Computed values

[PBEsol] LaMn3Si2 [No. 191], ferromagnetic configuration: density of states within about 0.4 eV of the Fermi level = 0.907 states/eV per atom, spin polarisation near the Fermi level = -30.79 %, largest spin moment on one atom = 1.880 μB
[PBEsol] ZrTaNbN3 [Amm2], +0.75% uniaxial strain along [100]: density of states within about 0.4 eV of the Fermi level = 0.323 states/eV per atom, energy relative to the unstrained cell = 0.918 meV/atom, uniaxial stress, positive in tension = 4.006 GPa
[revPBE] Chevrel phase Mo6CaS8 (remark: doubtful): density of states within about 0.4 eV of the Fermi level = 0.456 states/eV per atom
[MS2] InGaBSb3 [Cm]: density of states within about 0.4 eV of the Fermi level = 0.100 states/eV per atom
[r2SCAN] PtSSe [Cm], Cm order: density of states within about 0.4 eV of the Fermi level = 0.145 states/eV per atom
[LAK] RuW2NbO8 [Cmmm], +3% uniaxial strain along [001] (remark: doubtful): density of states within about 0.4 eV of the Fermi level = 0.331 states/eV per atom
[PBE] Mo2CrN3 [No. 36]: density of states within about 0.4 eV of the Fermi level = 0.632 states/eV per atom
[r2SCAN] Mg5HgO6 [No. 65], at a pressure of 5 GPa: density of states within about 0.4 eV of the Fermi level = 0.014 states/eV per atom
[PBE+D3(BJ)] Hf3TiSe8 [No. 12]: density of states within about 0.4 eV of the Fermi level = 0.182 states/eV per atom
[LDA] HfCo6Ge3Si3 [No. 187]: density of states within about 0.4 eV of the Fermi level = 0.667 states/eV per atom
[PBEsol] HfZr3Se8 [No. 12], +3.6% [100]/[010] shear strain: density of states within about 0.4 eV of the Fermi level = 0.341 states/eV per atom, energy relative to the unstrained cell = 6.733 meV/atom, shear stress = 2.755 GPa
[GFN1-xTB (tight binding)] B4N3As [No. 38] (remark: doubtful: it relaxed to a cell whose proportions differ from the given one's by over 8%): density of states within about 0.4 eV of the Fermi level = 0.105 states/eV per atom
[PBE+D3(BJ)] WMo2VS8 [No. 156], uniaxial [11-20] strain of +2%: density of states within about 0.4 eV of the Fermi level = 0.154 states/eV per atom, spin polarisation near the Fermi level = -24.13 %, largest spin moment on one atom = 0.712 μB, energy relative to the unstrained cell = 4.084 meV/atom, uniaxial stress, positive in tension = 3.905 GPa
[vdW-DF-C09] Ti2SSe3 [No. 156]: density of states within about 0.4 eV of the Fermi level = 0.300 states/eV per atom
[PBE] VSi5C6 [No. 115], at a pressure of 7.5 GPa: density of states within about 0.4 eV of the Fermi level = 0.204 states/eV per atom
[optB88-vdW] In6PAs2Sb3 [No. 8], -0.5% (100) biaxial strain: density of states within about 0.4 eV of the Fermi level = 0.426 states/eV per atom
[PBE] Sr5V5Si6 [Cm]: density of states within about 0.4 eV of the Fermi level = 0.552 states/eV per atom
[LDA] In3Cu5O4 [No. 12]: density of states within about 0.4 eV of the Fermi level = 0.243 states/eV per atom
[r2SCAN] CuNi4FeS8 [No. 216]: density of states within about 0.4 eV of the Fermi level = 0.536 states/eV per atom
[PBEsol] ZrTaTi2Si4 [No. 69]: density of states within about 0.4 eV of the Fermi level = 0.561 states/eV per atom, energy relative to the Pmmm order = 8.422 meV/atom
[rev-vdW-DF2] NbW3Te8 [No. 25]: density of states within about 0.4 eV of the Fermi level = 0.392 states/eV per atom
[revPBE] RuCoNi2Si8 [No. 10]: density of states within about 0.4 eV of the Fermi level = 0.292 states/eV per atom
[PBE] TiTaNbRu3 [No. 25]: density of states within about 0.4 eV of the Fermi level = 0.797 states/eV per atom
[RPBE] Fe2PtNi9 [P4/mmm]: density of states within about 0.4 eV of the Fermi level = 1.074 states/eV per atom, spin polarisation near the Fermi level = -58.99 %, largest spin moment on one atom = 3.010 μB